{"formula": "U2Cr30P19", "sg": "P-6", "xc": "r2SCAN", "Fermi-level density of states [per eV per atom]": 0.55}
{"formula": "Ni3Te4Se2", "sg": "C2/m", "xc": "r2SCAN", "nickel 3d density of states at the Fermi energy per eV per nickel atom": 0.60, "tellurium 5s density of states at the Fermi energy per eV per tellurium atom": 0.032, "tellurium 5p density of states at the Fermi energy per eV per tellurium atom": 0.42, "selenium 4p density of states at the Fermi energy per eV per selenium atom": 0.43}
{"formula": "CdGaSbSe", "sg": "R3m", "xc": "r²SCAN+rVV10 shifted to the HSE06 gap", "zero-frequency electronic refractive index": 3.08, "ε∞": 9.49, "index of refraction n for 589 nm light": 3.43, "birefringence Δn at long wavelengths": 0.144, "Δn at 589 nm": 0.022, "direct absorption onset at α = 1 μm⁻¹ [eV]": 1.08}
{"formula": "CsLi6BiO6", "sg": "R-3m", "xc": "r²SCAN shifted to the HSE06 gap", "zero-frequency electronic refractive index": 1.90, "ε∞": 3.60, "index of refraction n for 589 nm light": 1.95, "birefringence Δn at long wavelengths": 0.068, "Δn at 589 nm": 0.072, "Abbe number Vd": 21}